r²SCAN gives diffusion of the interstitial O along the coincidence interface of IrAl(110) with Ta-terminated WC-type TaN(0001) (matched at 9:16 surface cells, rotated by 5.9°, TaN strained by -0.4% and -4.2%) (remark: this method missed its lab check; an idealized interface) a ΔE_seg (reference: same defect in bulk IrAl, negative = segregation favored) of -3.61 eV.